{"formula": "Hf3FeAl4", "sg": "P4/mmm, No. 123", "xc": "LDA (VWN)", "electronic density of states near the Fermi level (within about 0.2 eV) [states/eV per atom]": 0.722}
{"formula": "CoPdNi2", "sg": "R3m", "case": "+2.4% biaxial strain in the (0001) plane", "xc": "DFT-HSE06", "electronic density of states near the Fermi level (within about 0.2 eV) [states/eV per atom]": 0.354, "spin polarisation of the electronic states near the Fermi level [%]": -29.43, "largest atomic spin magnetic moment [Bohr magnetons]": 2.282, "E_strain [meV atom⁻¹]": -54.41, "average of the two in-plane principal stresses (tension taken as positive) [GPa]": 4.332}
{"formula": "ZrNb3N4", "sg": "I4/mmm, No. 139", "xc": "DFT-HSE06", "electronic density of states near the Fermi level (within about 0.2 eV) [states/eV per atom]": 0.390}
{"formula": "VWCN", "sg": "Amm2, No. 38", "xc": "r²SCAN+SOC", "electronic density of states near the Fermi level (within about 0.2 eV) [states/eV per atom]": 0.128}
{"formula": "W2CuCS2", "sg": "P3m1, No. 156", "xc": "DFT-HSE06", "electronic density of states near the Fermi level (within about 0.2 eV) [states/eV per atom]": 0.398}
{"formula": "L21 ScCu2In", "case": "+1% biaxial strain in the (001) plane", "xc": "DFT-PBEsol", "electronic density of states near the Fermi level (within about 0.2 eV) [states/eV per atom]": 0.371, "⟨vF⟩ [10⁵ m/s]": 5.908, "E_strain [meV atom⁻¹]": 1.352, "average of the two in-plane principal stresses (tension taken as positive) [GPa]": 1.307}
{"formula": "Zr3SiSe", "sg": "Cmcm, No. 63", "case": "+1.6% biaxial strain in the (001) plane", "xc": "DFT (LDA)", "electronic density of states near the Fermi level (within about 0.2 eV) [states/eV per atom]": 0.707}
{"formula": "Cu2AuZn3", "sg": "P4/mmm", "xc": "DFT (LDA)", "electronic density of states near the Fermi level (within about 0.2 eV) [states/eV per atom]": 0.243}
{"formula": "TiV2WN4", "sg": "P3m1", "case": "on the lattice of TiTa2WN4", "xc": "DFT-r2SCAN", "electronic density of states near the Fermi level (within about 0.2 eV) [states/eV per atom]": 0.290}
{"formula": "Zr4GaO2S", "sg": "P-6m2, No. 187", "xc": "DFT-PBEsol", "electronic density of states near the Fermi level (within about 0.2 eV) [states/eV per atom]": 0.587, "polycrystalline shear modulus in the Voigt-Reuss-Hill approximation [GPa]": 80.76, "modulus of elasticity (Hill average) [GPa]": 208.6, "elastic modulus C11 [GPa]": 248.8, "elastic modulus C12 [GPa]": 104.5, "elastic modulus C13 [GPa]": 136.5}
{"formula": "CuAlTe2", "sg": "R-3m, No. 166", "xc": "DFT-HSE06", "electronic density of states near the Fermi level (within about 0.2 eV) [states/eV per atom]": 0.324, "⟨vF⟩ [10⁵ m/s]": 5.796}
{"formula": "InGaSe2", "sg": "R3m, No. 160", "xc": "DFT (LDA)", "electronic density of states near the Fermi level (within about 0.2 eV) [states/eV per atom]": 0.284, "⟨vF⟩ [10⁵ m/s]": 7.190}